Relaxed structures from a DFT study of these cases:
- a 2-atom Mo cluster on bare monoclinic WO3(001)
- a single Mo adatom on bare monoclinic WO3(001)
- a 3-atom Mo cluster on bare monoclinic WO3(001)
- a 4-atom Mo cluster on bare monoclinic WO3(001)
- a 5-atom Mo cluster on bare monoclinic WO3(001)
- a 6-atom Mo cluster on bare monoclinic WO3(001)

They can include metastable forms and reference structures, such as a clean host or a free molecule. Learned potentials proposed many of the starting structures, and made any amorphous part.

A slab (Mo3O96W32, net moment 0.1 μB), relaxed in PBEsol with the first 64 atoms held:
131
Lattice="10.4162 0 0 -0.0416 10.4161 0 0 0 34.3" pbc="T T F"
O 4.424 1.112 2
O 9.318 1.441 2.007
O 9.612 6.32 2
O 4.089 6.649 2.007
W 4.149 1.048 3.661
W 9.276 1.123 3.662
O 8.126 4.812 3.746
O 2.88 4.854 3.699
W 4.048 6.331 3.662
W 9.336 6.256 3.661
O 2.897 10.02 3.746
O 8.067 10.062 3.699
O 2.665 2.281 3.782
O 5.56 5.126 3.781
O 7.852 7.489 3.782
O 0.332 10.335 3.781
O 7.857 2.3 4.171
O 0.109 2.528 4.24
O 5.28 2.56 4.194
O 0.368 5.108 4.168
O 2.628 7.508 4.171
O 5.297 7.736 4.24
O 0.051 7.768 4.194
O 5.555 10.316 4.168
W 1.564 3.659 4.407
W 6.673 3.763 4.408
W 6.751 8.867 4.407
W 1.444 8.971 4.408
O 9.296 0.739 5.964
O 3.805 1.02 5.976
O 4.067 5.947 5.964
O 8.992 6.228 5.976
O 1.916 3.687 6.095
O 6.723 4.072 6.104
O 7.103 8.895 6.095
O 1.494 9.28 6.104
W 4.214 0.994 7.665
W 9.344 1.102 7.664
O 0.459 2.131 7.727
O 5.624 2.179 7.666
O 8.207 2.538 7.728
O 0.05 4.708 7.725
W 9.402 6.202 7.665
W 4.115 6.31 7.664
O 5.646 7.339 7.727
O 0.395 7.387 7.666
O 2.978 7.746 7.728
O 5.237 9.916 7.725
O 3.039 2.491 8.233
O 5.211 4.751 8.222
O 2.626 5.152 8.223
O 8.226 7.699 8.233
O -0.018 9.959 8.222
O 7.813 10.36 8.223
W 1.601 3.622 8.293
W 6.707 3.694 8.293
O 7.883 5.107 8.284
W 6.788 8.83 8.293
W 1.478 8.902 8.293
O 2.654 10.315 8.284
O 4.554 1.029 9.857
O 9.432 1.367 9.868
O 9.741 6.237 9.857
O 4.203 6.575 9.868
O 6.756 3.3 10.02
O 1.258 3.552 10.039
O 1.497 8.546 10.039
O 6.443 8.807 10.049
W 4.269 0.988 11.574
W 9.42 1.07 11.568
O 3.051 4.699 11.572
W 4.204 6.215 11.618
W 9.455 6.179 11.584
O 8.326 9.928 11.602
O 8.324 4.665 11.746
O 5.752 5.076 11.671
O 7.912 7.313 11.703
O 3.114 9.917 11.702
O 0.485 10.363 11.726
O 2.735 2.088 11.784
W 1.56 8.835 12.024
W 6.827 8.816 11.965
O 7.914 2.07 12.086
O 0.1 2.497 12.147
O 5.28 2.504 12.102
W 1.633 3.593 12.1
O 0.518 5.113 12.075
O 2.695 7.369 12.055
O 0.058 7.715 12.063
O 5.357 7.716 12.13
O 5.739 10.341 12.064
W 6.797 3.611 12.166
O 4.203 5.866 13.505
O 9.14 6.195 13.715
O 4.087 0.738 13.87
O 1.8 3.563 13.942
O 7.305 9.005 13.871
O 1.482 9.207 13.915
O 9.431 0.767 13.977
O 6.82 3.679 13.991
O 6.052 7.148 14.975
O 3.276 7.977 15.174
W 4.34 6.351 15.286
W 9.42 6.135 15.424
O 0.483 7.345 15.511
W 4.257 0.902 15.577
W 7.018 8.618 15.616
W 9.453 0.9 15.686
O 2.751 5.219 15.666
W 1.575 8.816 15.71
O 0.163 4.759 15.796
O 5.72 1.933 15.931
O 3.108 2.273 15.905
W 1.637 3.538 15.927
O 5.261 4.691 15.873
O 8.001 4.997 15.901
O 5.41 9.651 16.015
O 0.453 2.124 16.054
W 6.87 3.53 16.083
O 8.288 2.328 16.177
O 8.414 7.539 16.245
O 8.033 10.123 16.206
O 0.235 9.96 16.294
O 3.026 10.075 16.509
Mo 4.176 8.306 17.008
Mo 2.929 5.899 17.473
O 2.322 7.754 17.514
O 1.988 4.05 17.65
Mo 5.335 5.752 17.569
O 5.936 7.605 17.552
O 6.469 3.931 17.806

A slab (Mo3O96W32, net moment 0.1 μB), relaxed in rev-vdW-DF2 with the first 64 atoms held:
131
Lattice="10.4162 0 0 -0.0416 10.4161 0 0 0 34.3" pbc="T T F"
O 4.424 1.112 2
O 9.318 1.441 2.007
O 9.612 6.32 2
O 4.089 6.649 2.007
W 4.149 1.048 3.661
W 9.276 1.123 3.662
O 8.126 4.812 3.746
O 2.88 4.854 3.699
W 4.048 6.331 3.662
W 9.336 6.256 3.661
O 2.897 10.02 3.746
O 8.067 10.062 3.699
O 2.665 2.281 3.782
O 5.56 5.126 3.781
O 7.852 7.489 3.782
O 0.332 10.335 3.781
O 7.857 2.3 4.171
O 0.109 2.528 4.24
O 5.28 2.56 4.194
O 0.368 5.108 4.168
O 2.628 7.508 4.171
O 5.297 7.736 4.24
O 0.051 7.768 4.194
O 5.555 10.316 4.168
W 1.564 3.659 4.407
W 6.673 3.763 4.408
W 6.751 8.867 4.407
W 1.444 8.971 4.408
O 9.296 0.739 5.964
O 3.805 1.02 5.976
O 4.067 5.947 5.964
O 8.992 6.228 5.976
O 1.916 3.687 6.095
O 6.723 4.072 6.104
O 7.103 8.895 6.095
O 1.494 9.28 6.104
W 4.214 0.994 7.665
W 9.344 1.102 7.664
O 0.459 2.131 7.727
O 5.624 2.179 7.666
O 8.207 2.538 7.728
O 0.05 4.708 7.725
W 9.402 6.202 7.665
W 4.115 6.31 7.664
O 5.646 7.339 7.727
O 0.395 7.387 7.666
O 2.978 7.746 7.728
O 5.237 9.916 7.725
O 3.039 2.491 8.233
O 5.211 4.751 8.222
O 2.626 5.152 8.223
O 8.226 7.699 8.233
O -0.018 9.959 8.222
O 7.813 10.36 8.223
W 1.601 3.622 8.293
W 6.707 3.694 8.293
O 7.883 5.107 8.284
W 6.788 8.83 8.293
W 1.478 8.902 8.293
O 2.654 10.315 8.284
O 4.554 1.029 9.857
O 9.432 1.367 9.868
O 9.741 6.237 9.857
O 4.203 6.575 9.868
O 6.755 3.264 10.016
O 1.227 3.56 10.041
O 1.495 8.511 10.042
O 6.383 8.81 10.047
W 4.239 0.995 11.576
W 9.441 1.031 11.567
O 3.08 4.659 11.57
O 5.791 5.082 11.646
W 4.238 6.163 11.618
W 9.426 6.184 11.584
O 8.345 9.883 11.553
O 2.691 2.048 11.749
O 8.356 4.616 11.737
O 7.866 7.273 11.669
O 3.151 9.868 11.7
O 0.52 10.37 11.71
W 6.794 8.825 11.938
W 1.58 8.793 12.045
O 7.89 2.013 12.118
O 5.247 2.525 12.138
W 1.605 3.599 12.115
O 0.533 5.14 12.115
O 2.671 7.312 12.092
O 0.015 7.728 12.097
O 5.763 10.37 12.093
O 0.063 2.51 12.172
W 6.819 3.567 12.202
O 5.325 7.734 12.157
O 4.247 5.849 13.541
O 9.048 6.159 13.742
O 7.375 9.005 13.85
O 4.05 0.703 13.893
O 1.833 3.52 13.943
O 1.483 9.205 13.929
O 9.436 0.713 13.976
O 6.841 3.699 14.011
O 6.061 7.146 15.07
O 3.282 7.959 15.215
W 4.344 6.322 15.338
W 9.394 6.109 15.445
O 0.481 7.296 15.489
W 4.262 0.874 15.604
W 7.061 8.648 15.58
W 9.464 0.889 15.688
O 2.703 5.23 15.68
W 1.563 8.79 15.736
O 0.123 4.698 15.763
O 5.77 1.868 15.941
O 3.16 2.285 15.947
O 0.495 2.073 16.03
W 1.646 3.522 15.953
O 5.226 4.634 15.95
O 7.954 5.021 16.023
O 5.414 9.568 16.044
O 8.33 2.352 16.181
W 6.861 3.508 16.178
O 8.002 10.162 16.249
O 8.433 7.567 16.274
O 0.209 9.918 16.333
O 3.026 10.067 16.553
Mo 4.152 8.264 17.104
Mo 2.857 5.876 17.521
O 2.262 7.753 17.553
O 1.927 4 17.701
Mo 5.246 5.689 17.686
O 5.843 7.518 17.776
O 6.462 3.818 17.907

A slab (Mo3O96W32, net moment 0.3 μB), relaxed in PBEsol with the first 64 atoms held:
131
Lattice="10.4162 0 0 -0.0416 10.4161 0 0 0 34.3" pbc="T T F"
O 4.424 1.112 2
O 9.318 1.441 2.007
O 9.612 6.32 2
O 4.089 6.649 2.007
W 4.149 1.048 3.661
W 9.276 1.123 3.662
O 8.126 4.812 3.746
O 2.88 4.854 3.699
W 4.048 6.331 3.662
W 9.336 6.256 3.661
O 2.897 10.02 3.746
O 8.067 10.062 3.699
O 2.665 2.281 3.782
O 5.56 5.126 3.781
O 7.852 7.489 3.782
O 0.332 10.335 3.781
O 7.857 2.3 4.171
O 0.109 2.528 4.24
O 5.28 2.56 4.194
O 0.368 5.108 4.168
O 2.628 7.508 4.171
O 5.297 7.736 4.24
O 0.051 7.768 4.194
O 5.555 10.316 4.168
W 1.564 3.659 4.407
W 6.673 3.763 4.408
W 6.751 8.867 4.407
W 1.444 8.971 4.408
O 9.296 0.739 5.964
O 3.805 1.02 5.976
O 4.067 5.947 5.964
O 8.992 6.228 5.976
O 1.916 3.687 6.095
O 6.723 4.072 6.104
O 7.103 8.895 6.095
O 1.494 9.28 6.104
W 4.214 0.994 7.665
W 9.344 1.102 7.664
O 0.459 2.131 7.727
O 5.624 2.179 7.666
O 8.207 2.538 7.728
O 0.05 4.708 7.725
W 9.402 6.202 7.665
W 4.115 6.31 7.664
O 5.646 7.339 7.727
O 0.395 7.387 7.666
O 2.978 7.746 7.728
O 5.237 9.916 7.725
O 3.039 2.491 8.233
O 5.211 4.751 8.222
O 2.626 5.152 8.223
O 8.226 7.699 8.233
O -0.018 9.959 8.222
O 7.813 10.36 8.223
W 1.601 3.622 8.293
W 6.707 3.694 8.293
O 7.883 5.107 8.284
W 6.788 8.83 8.293
W 1.478 8.902 8.293
O 2.654 10.315 8.284
O 4.554 1.029 9.857
O 9.432 1.367 9.868
O 9.741 6.237 9.857
O 4.203 6.575 9.868
O 6.761 3.268 10.008
O 1.26 3.616 10.031
O 1.544 8.49 10.013
O 6.402 8.832 10.004
W 4.231 1.024 11.558
W 9.47 0.984 11.563
O 2.728 2.127 11.635
O 5.725 5.076 11.58
W 4.266 6.213 11.564
W 9.39 6.251 11.577
O 7.935 7.404 11.574
O 8.228 9.975 11.608
O 0.496 10.275 11.632
O 3.077 4.749 11.726
O 8.294 4.707 11.672
O 3.101 9.908 11.652
O 7.972 2.124 12.149
O 0.137 2.444 12.132
O 5.304 2.498 12.063
W 1.598 3.611 12.125
W 6.839 3.582 12.113
O 0.132 7.695 12.123
O 5.349 7.656 12.141
W 1.644 8.801 12.126
O 5.639 10.328 12.149
O 0.47 5.097 12.156
O 2.763 7.308 12.173
W 6.793 8.855 12.181
O 8.866 6.277 13.624
O 9.55 0.507 13.709
O 4.513 5.798 13.76
O 3.829 1.051 13.863
O 1.909 3.421 13.905
O 6.658 3.883 13.897
O 7.114 8.829 13.905
O 1.755 9.191 13.898
O 10.34 4.535 14.941
O 0.186 7.701 14.971
O 7.914 2.131 15.077
Mo 1.409 6.03 15.337
W 9.289 0.897 15.376
W 9.148 6.443 15.356
W 4.425 6.07 15.456
W 4.031 0.991 15.568
O 2.909 7.365 15.55
O 5.388 10.136 15.723
O 7.929 5.035 15.826
O 5.541 7.467 15.83
W 6.816 3.427 15.903
W 1.44 3.583 15.905
O 3.002 4.857 15.932
W 1.495 8.847 15.913
O 0.242 10.183 16.035
O 5.396 2.219 16.058
O 10.285 2.316 16.104
O 2.719 2.171 16.19
O 5.503 4.821 16.247
O 8.154 7.687 16.235
W 6.678 8.941 16.347
O 2.904 10.007 16.284
O 8.036 10.281 16.292
Mo 9.554 4.265 16.799
O 7.748 3.264 17.449
Mo 0.759 5.954 17.488
O 1.071 8.002 17.472
O 1.023 3.959 17.811
O 6.373 8.937 18.014

A slab (Mo3O96W32), relaxed in rev-vdW-DF2 with the first 64 atoms held:
131
Lattice="10.4162 0 0 -0.0416 10.4161 0 0 0 34.3" pbc="T T F"
O 4.424 1.112 2
O 9.318 1.441 2.007
O 9.612 6.32 2
O 4.089 6.649 2.007
W 4.149 1.048 3.661
W 9.276 1.123 3.662
O 8.126 4.812 3.746
O 2.88 4.854 3.699
W 4.048 6.331 3.662
W 9.336 6.256 3.661
O 2.897 10.02 3.746
O 8.067 10.062 3.699
O 2.665 2.281 3.782
O 5.56 5.126 3.781
O 7.852 7.489 3.782
O 0.332 10.335 3.781
O 7.857 2.3 4.171
O 0.109 2.528 4.24
O 5.28 2.56 4.194
O 0.368 5.108 4.168
O 2.628 7.508 4.171
O 5.297 7.736 4.24
O 0.051 7.768 4.194
O 5.555 10.316 4.168
W 1.564 3.659 4.407
W 6.673 3.763 4.408
W 6.751 8.867 4.407
W 1.444 8.971 4.408
O 9.296 0.739 5.964
O 3.805 1.02 5.976
O 4.067 5.947 5.964
O 8.992 6.228 5.976
O 1.916 3.687 6.095
O 6.723 4.072 6.104
O 7.103 8.895 6.095
O 1.494 9.28 6.104
W 4.214 0.994 7.665
W 9.344 1.102 7.664
O 0.459 2.131 7.727
O 5.624 2.179 7.666
O 8.207 2.538 7.728
O 0.05 4.708 7.725
W 9.402 6.202 7.665
W 4.115 6.31 7.664
O 5.646 7.339 7.727
O 0.395 7.387 7.666
O 2.978 7.746 7.728
O 5.237 9.916 7.725
O 3.039 2.491 8.233
O 5.211 4.751 8.222
O 2.626 5.152 8.223
O 8.226 7.699 8.233
O -0.018 9.959 8.222
O 7.813 10.36 8.223
W 1.601 3.622 8.293
W 6.707 3.694 8.293
O 7.883 5.107 8.284
W 6.788 8.83 8.293
W 1.478 8.902 8.293
O 2.654 10.315 8.284
O 4.554 1.029 9.857
O 9.432 1.367 9.868
O 9.741 6.237 9.857
O 4.203 6.575 9.868
O 6.759 3.243 10.006
O 1.229 3.612 10.031
O 1.541 8.462 10.013
O 6.379 8.824 10.007
W 4.224 1.013 11.564
W 9.472 0.963 11.566
O 2.683 2.072 11.62
O 5.767 5.098 11.566
W 4.27 6.185 11.564
W 9.385 6.236 11.584
O 7.894 7.347 11.571
O 3.143 9.848 11.639
O 8.262 9.922 11.588
O 0.535 10.299 11.626
O 8.337 4.649 11.676
O 3.105 4.697 11.683
O 5.262 2.521 12.074
W 1.591 3.594 12.14
W 6.842 3.563 12.142
O 0.096 7.721 12.135
W 1.652 8.782 12.142
O 7.934 2.067 12.177
O 0.097 2.463 12.165
O 0.505 5.121 12.191
O 2.728 7.252 12.208
O 5.316 7.661 12.199
W 6.789 8.839 12.198
O 5.674 10.345 12.177
O 9.56 0.474 13.737
O 8.85 6.24 13.651
O 3.79 1.022 13.845
O 4.485 5.687 13.764
O 1.943 3.408 13.914
O 6.647 3.888 13.911
O 7.177 8.814 13.915
O 1.773 9.205 13.909
O 10.33 4.467 14.982
O 0.213 7.665 14.957
O 7.93 2.145 15.095
Mo 1.427 5.981 15.306
W 9.283 0.886 15.406
W 9.168 6.396 15.386
W 4.435 6.029 15.455
O 2.931 7.338 15.548
W 4.034 0.939 15.554
O 5.408 10.086 15.637
O 5.593 7.42 15.744
O 7.94 4.989 15.879
W 1.499 8.814 15.941
W 6.804 3.404 15.98
W 1.448 3.547 15.954
O 3.015 4.824 15.994
O 5.388 2.168 16.06
O 0.249 10.146 16.068
O 2.721 2.112 16.201
O 10.298 2.259 16.19
O 5.501 4.798 16.32
O 8.195 7.664 16.283
W 6.689 8.9 16.335
O 2.937 9.947 16.324
O 8.033 10.279 16.344
Mo 9.57 4.246 16.884
O 7.675 3.196 17.539
Mo 0.802 5.907 17.511
O 1.079 7.972 17.505
O 1.079 3.914 17.866
O 6.295 8.887 17.991

A slab (Mo4O96W32, net moment 1.9 μB), relaxed in r2SCAN+rVV10 with the first 64 atoms held:
132
Lattice="10.4162 0 0 -0.0416 10.4161 0 0 0 34.3" pbc="T T F"
O 4.424 1.112 2
O 9.318 1.441 2.007
O 9.612 6.32 2
O 4.089 6.649 2.007
W 4.149 1.048 3.661
W 9.276 1.123 3.662
O 8.126 4.812 3.746
O 2.88 4.854 3.699
W 4.048 6.331 3.662
W 9.336 6.256 3.661
O 2.897 10.02 3.746
O 8.067 10.062 3.699
O 2.665 2.281 3.782
O 5.56 5.126 3.781
O 7.852 7.489 3.782
O 0.332 10.335 3.781
O 7.857 2.3 4.171
O 0.109 2.528 4.24
O 5.28 2.56 4.194
O 0.368 5.108 4.168
O 2.628 7.508 4.171
O 5.297 7.736 4.24
O 0.051 7.768 4.194
O 5.555 10.316 4.168
W 1.564 3.659 4.407
W 6.673 3.763 4.408
W 6.751 8.867 4.407
W 1.444 8.971 4.408
O 9.296 0.739 5.964
O 3.805 1.02 5.976
O 4.067 5.947 5.964
O 8.992 6.228 5.976
O 1.916 3.687 6.095
O 6.723 4.072 6.104
O 7.103 8.895 6.095
O 1.494 9.28 6.104
W 4.214 0.994 7.665
W 9.344 1.102 7.664
O 0.459 2.131 7.727
O 5.624 2.179 7.666
O 8.207 2.538 7.728
O 0.05 4.708 7.725
W 9.402 6.202 7.665
W 4.115 6.31 7.664
O 5.646 7.339 7.727
O 0.395 7.387 7.666
O 2.978 7.746 7.728
O 5.237 9.916 7.725
O 3.039 2.491 8.233
O 5.211 4.751 8.222
O 2.626 5.152 8.223
O 8.226 7.699 8.233
O -0.018 9.959 8.222
O 7.813 10.36 8.223
W 1.601 3.622 8.293
W 6.707 3.694 8.293
O 7.883 5.107 8.284
W 6.788 8.83 8.293
W 1.478 8.902 8.293
O 2.654 10.315 8.284
O 4.554 1.029 9.857
O 9.432 1.367 9.868
O 9.741 6.237 9.857
O 4.203 6.575 9.868
O 6.742 3.279 9.99
O 1.221 3.583 9.994
O 1.497 8.493 9.989
O 6.419 8.793 9.999
W 4.213 0.999 11.557
W 9.434 1.004 11.563
O 3.036 4.732 11.587
W 4.204 6.197 11.561
W 9.412 6.208 11.562
O 3.056 9.902 11.64
O 8.232 9.953 11.608
O 2.733 2.14 11.656
O 8.292 4.695 11.669
O 5.699 5.062 11.674
O 7.931 7.35 11.672
O 0.456 10.278 11.715
O 7.952 2.116 12.121
O 5.316 2.476 12.114
O 0.472 5.09 12.096
O 2.728 7.326 12.096
O 0.089 7.687 12.121
O 5.647 10.288 12.107
O 0.132 2.446 12.152
W 1.596 3.604 12.18
W 6.815 3.593 12.184
O 5.345 7.637 12.186
W 1.594 8.798 12.189
W 6.789 8.817 12.178
O 3.83 0.922 13.717
O 4.164 5.768 13.677
O 9.45 0.65 13.815
O 9.082 6.114 13.753
O 1.866 3.569 13.932
O 7.159 8.853 13.919
O 6.834 3.867 13.957
O 1.656 9.06 13.953
W 4.18 0.952 15.394
W 4.289 6.146 15.357
W 9.382 6.163 15.44
O 5.748 7.269 15.363
W 9.486 0.885 15.51
O 5.688 2.093 15.552
O 0.453 7.327 15.573
O 5.354 9.943 15.662
O 0.494 2.091 15.836
O 3.174 7.612 15.845
O 8.344 2.355 15.879
O 0.132 4.74 15.867
O 2.735 5.129 15.872
O 3.154 2.408 16.01
W 6.897 3.471 16.026
W 6.817 8.77 16.009
W 1.65 3.587 16.083
O 7.992 5.006 16.061
O 8.318 7.569 16.083
W 1.586 8.779 16.072
O 2.796 10.244 16.102
O 7.991 10.231 16.147
O 5.281 4.734 16.151
O 0.137 9.935 16.17
O 6.313 8.466 17.703
O 6.622 3.378 17.802
O 1.646 8.382 17.817
O 1.77 3.697 17.874
Mo 3.106 6.898 17.998
Mo 5.161 4.811 18.24
Mo 5.134 7.196 18.793
Mo 3.093 4.698 19.061

A slab (Mo4O96W32, net moment 1.5 μB), relaxed in r2SCAN+rVV10 with the first 64 atoms held:
132
Lattice="10.4162 0 0 -0.0416 10.4161 0 0 0 34.3" pbc="T T F"
O 4.424 1.112 2
O 9.318 1.441 2.007
O 9.612 6.32 2
O 4.089 6.649 2.007
W 4.149 1.048 3.661
W 9.276 1.123 3.662
O 8.126 4.812 3.746
O 2.88 4.854 3.699
W 4.048 6.331 3.662
W 9.336 6.256 3.661
O 2.897 10.02 3.746
O 8.067 10.062 3.699
O 2.665 2.281 3.782
O 5.56 5.126 3.781
O 7.852 7.489 3.782
O 0.332 10.335 3.781
O 7.857 2.3 4.171
O 0.109 2.528 4.24
O 5.28 2.56 4.194
O 0.368 5.108 4.168
O 2.628 7.508 4.171
O 5.297 7.736 4.24
O 0.051 7.768 4.194
O 5.555 10.316 4.168
W 1.564 3.659 4.407
W 6.673 3.763 4.408
W 6.751 8.867 4.407
W 1.444 8.971 4.408
O 9.296 0.739 5.964
O 3.805 1.02 5.976
O 4.067 5.947 5.964
O 8.992 6.228 5.976
O 1.916 3.687 6.095
O 6.723 4.072 6.104
O 7.103 8.895 6.095
O 1.494 9.28 6.104
W 4.214 0.994 7.665
W 9.344 1.102 7.664
O 0.459 2.131 7.727
O 5.624 2.179 7.666
O 8.207 2.538 7.728
O 0.05 4.708 7.725
W 9.402 6.202 7.665
W 4.115 6.31 7.664
O 5.646 7.339 7.727
O 0.395 7.387 7.666
O 2.978 7.746 7.728
O 5.237 9.916 7.725
O 3.039 2.491 8.233
O 5.211 4.751 8.222
O 2.626 5.152 8.223
O 8.226 7.699 8.233
O -0.018 9.959 8.222
O 7.813 10.36 8.223
W 1.601 3.622 8.293
W 6.707 3.694 8.293
O 7.883 5.107 8.284
W 6.788 8.83 8.293
W 1.478 8.902 8.293
O 2.654 10.315 8.284
O 4.554 1.029 9.857
O 9.432 1.367 9.868
O 9.741 6.237 9.857
O 4.203 6.575 9.868
O 6.751 3.276 10.01
O 1.215 3.594 10.011
O 1.506 8.491 10.008
O 6.417 8.807 10.021
W 4.177 1.013 11.543
W 4.23 6.167 11.548
W 9.379 6.221 11.548
W 9.464 0.98 11.551
O 2.705 2.123 11.626
O 3.054 4.713 11.57
O 5.724 5.07 11.644
O 7.907 7.334 11.638
O 3.078 9.885 11.637
O 8.251 9.942 11.607
O 8.312 4.68 11.671
O 0.486 10.291 11.685
O 7.946 2.087 12.124
O 0.112 2.46 12.146
O 5.296 2.488 12.102
W 1.566 3.631 12.138
W 6.827 3.552 12.135
O 0.478 5.117 12.102
O 2.722 7.295 12.094
O 0.073 7.7 12.113
W 1.608 8.759 12.14
W 6.758 8.84 12.126
O 5.649 10.309 12.118
O 5.329 7.645 12.181
O 3.807 0.934 13.697
O 4.168 5.725 13.654
O 9.064 6.126 13.73
O 9.481 0.635 13.795
O 1.86 3.572 13.896
O 6.823 3.854 13.923
O 7.164 8.844 13.881
O 1.663 9.055 13.916
W 4.315 6.145 15.323
O 5.782 7.229 15.314
W 4.18 0.949 15.368
W 9.382 6.166 15.413
W 9.505 0.884 15.486
O 0.476 7.298 15.538
O 5.697 2.066 15.56
O 5.358 9.924 15.568
O 0.505 2.079 15.845
O 8.36 2.373 15.797
O 0.117 4.72 15.812
O 3.211 7.628 15.77
O 2.715 5.163 15.868
W 6.836 8.787 15.933
O 3.166 2.432 15.958
W 6.91 3.469 15.967
W 1.66 3.597 16.042
O 7.979 5.028 16.034
O 8.354 7.596 16.045
W 1.601 8.771 16.008
O 5.256 4.699 16.117
O 0.148 9.914 16.121
O 2.811 10.25 16.098
O 7.996 10.247 16.137
O 6.295 8.445 17.613
O 6.649 3.385 17.749
O 1.775 3.695 17.838
O 1.661 8.351 17.751
Mo 3.092 6.851 17.921
Mo 5.17 4.79 18.197
Mo 5.135 7.169 18.705
Mo 3.086 4.688 19.028

A slab (Mo4O96W32, net moment 1 μB), relaxed in r2SCAN+rVV10 with the first 64 atoms held:
132
Lattice="10.4162 0 0 -0.0416 10.4161 0 0 0 34.3" pbc="T T F"
O 4.424 1.112 2
O 9.318 1.441 2.007
O 9.612 6.32 2
O 4.089 6.649 2.007
W 4.149 1.048 3.661
W 9.276 1.123 3.662
O 8.126 4.812 3.746
O 2.88 4.854 3.699
W 4.048 6.331 3.662
W 9.336 6.256 3.661
O 2.897 10.02 3.746
O 8.067 10.062 3.699
O 2.665 2.281 3.782
O 5.56 5.126 3.781
O 7.852 7.489 3.782
O 0.332 10.335 3.781
O 7.857 2.3 4.171
O 0.109 2.528 4.24
O 5.28 2.56 4.194
O 0.368 5.108 4.168
O 2.628 7.508 4.171
O 5.297 7.736 4.24
O 0.051 7.768 4.194
O 5.555 10.316 4.168
W 1.564 3.659 4.407
W 6.673 3.763 4.408
W 6.751 8.867 4.407
W 1.444 8.971 4.408
O 9.296 0.739 5.964
O 3.805 1.02 5.976
O 4.067 5.947 5.964
O 8.992 6.228 5.976
O 1.916 3.687 6.095
O 6.723 4.072 6.104
O 7.103 8.895 6.095
O 1.494 9.28 6.104
W 4.214 0.994 7.665
W 9.344 1.102 7.664
O 0.459 2.131 7.727
O 5.624 2.179 7.666
O 8.207 2.538 7.728
O 0.05 4.708 7.725
W 9.402 6.202 7.665
W 4.115 6.31 7.664
O 5.646 7.339 7.727
O 0.395 7.387 7.666
O 2.978 7.746 7.728
O 5.237 9.916 7.725
O 3.039 2.491 8.233
O 5.211 4.751 8.222
O 2.626 5.152 8.223
O 8.226 7.699 8.233
O -0.018 9.959 8.222
O 7.813 10.36 8.223
W 1.601 3.622 8.293
W 6.707 3.694 8.293
O 7.883 5.107 8.284
W 6.788 8.83 8.293
W 1.478 8.902 8.293
O 2.654 10.315 8.284
O 4.554 1.029 9.857
O 9.432 1.367 9.868
O 9.741 6.237 9.857
O 4.203 6.575 9.868
O 6.744 3.271 10.01
O 1.223 3.599 10.019
O 1.497 8.481 10.006
O 6.413 8.795 10.023
W 4.181 1.005 11.548
W 9.46 0.961 11.546
W 4.232 6.163 11.545
W 9.39 6.216 11.549
O 2.709 2.125 11.624
O 3.058 4.709 11.597
O 8.324 4.678 11.648
O 5.718 5.068 11.631
O 3.074 9.873 11.604
O 8.242 9.924 11.572
O 7.908 7.317 11.658
O 0.487 10.281 11.674
O 7.947 2.083 12.102
O 5.304 2.477 12.132
W 1.568 3.615 12.133
W 6.838 3.551 12.113
O 0.48 5.103 12.117
O 2.718 7.285 12.076
O 0.072 7.691 12.118
W 1.616 8.753 12.132
W 6.756 8.827 12.108
O 5.653 10.3 12.119
O 0.123 2.445 12.154
O 5.324 7.644 12.168
O 9.411 0.585 13.707
O 3.736 0.851 13.654
O 4.176 5.793 13.688
O 9.079 6.116 13.798
O 1.881 3.568 13.912
O 6.899 3.931 13.877
O 7.158 8.808 13.879
O 1.674 9.015 13.914
O 5.24 2.569 15.231
W 4.246 1.058 15.298
W 9.43 0.944 15.382
W 4.226 6.157 15.365
O 5.346 7.656 15.43
W 9.32 6.18 15.491
O 5.71 10.378 15.504
O 7.945 2.112 15.588
O 0.099 2.449 15.632
O 2.77 7.278 15.786
O 0.098 7.631 15.767
W 6.797 3.591 15.913
O 0.417 5.078 15.858
W 6.837 8.8 15.905
O 0.47 10.316 15.928
O 2.703 1.96 16.023
W 1.566 3.65 15.984
O 3.095 4.725 15.98
O 5.642 5.138 16.022
W 1.568 8.779 15.993
O 7.955 7.319 16.091
O 3.284 9.852 16.068
O 8.296 9.996 16.117
O 8.271 4.731 16.17
O 6.312 3.025 17.547
O 6.272 8.834 17.63
Mo 4.521 9.861 17.74
O 1.575 3.397 17.766
O 1.611 8.808 17.806
Mo 2.875 1.794 18.108
Mo 5.017 1.73 18.492
Mo 2.767 9.852 19.061
